DFT results

Task: estimate the r²SCAN result for Ba4Rh3ZrO12 (#166).
Answer: density of states at the Fermi level 0.34 per eV per atom